Computed values

We ran r2SCAN on Si substituting for Fe (4-fold site) in Fe3O4 in I41/amd (1 in 12) (remark: doubtful: two programs disagree under PBEsol) and found that its electronic DOS in a window of about ±0.4 eV centered on the Fermi energy is 0.438 states/eV per atom.
We ran r2SCAN on the P_Ge defect (site 5 of 5) in Ge5Si3C6 in Cm, monoclinic (1/20 substitution) and found that its electronic DOS in a window of about ±0.4 eV centered on the Fermi energy is 0.148 states/eV per atom.
When the neutral V_Hf defect (site 2 of 2) in CaScHf2N4 in Imma, orthorhombic (32-atom supercell) is calculated with PBEsol, the electronic DOS in a window of about ±0.4 eV centered on the Fermi energy is 0.137 states/eV per atom.
When TiSi2 in P3212 is calculated with optB88-vdW, the electronic DOS in a window of about ±0.4 eV centered on the Fermi energy is 0.429 states/eV per atom.
When ZrNiGe in P4/nmm, tetragonal is calculated with rMS-RPBEl, the electronic DOS in a window of about ±0.4 eV centered on the Fermi energy is 0.590 states/eV per atom.
We ran LDA on Ga substituting for Al (next to 4 Al, 2 Nb, 4 Ni and 4 Ru) in NbRu2NiAl2 in Amm2 (25% Ga) and found that its electronic DOS in a window of about ±0.4 eV centered on the Fermi energy is 0.563 states/eV per atom.
When Pd9Au2Ag in P4/mmm, tetragonal is calculated with HSE06, the electronic DOS in a window of about ±0.4 eV centered on the Fermi energy is 0.747 states/eV per atom.
When the Li_Si defect in Hf5Si3 in P63/mcm, hexagonal (1/12 substitution) is calculated with PBEsol, the electronic DOS in a window of about ±0.4 eV centered on the Fermi energy is 0.540 states/eV per atom.
We ran HSE12s on TiRuRhIn in F-43m, cubic and found that its electronic DOS in a window of about ±0.4 eV centered on the Fermi energy is 0.147 states/eV per atom.
When the neutral Zn_i defect in LaPt2Zn2 in P4/mmm, tetragonal (30-atom supercell) is calculated with rev-vdW-DF2, the electronic DOS in a window of about ±0.4 eV centered on the Fermi energy is 0.468 states/eV per atom.
When TiCoP in Pnma, orthorhombic is calculated with HSEsol, the electronic DOS in a window of about ±0.4 eV centered on the Fermi energy is 0.220 states/eV per atom.
When Na substituting for Sr in SrCuO2 in Cmcm (1 in 8) is calculated with PBEsol, the electronic DOS in a window of about ±0.4 eV centered on the Fermi energy is 0.167 states/eV per atom.